{"compound": "NbAsBr", "space_group": "C2/m", "method": "r²SCAN+D4", "V/N [Å^3/atom]": 25}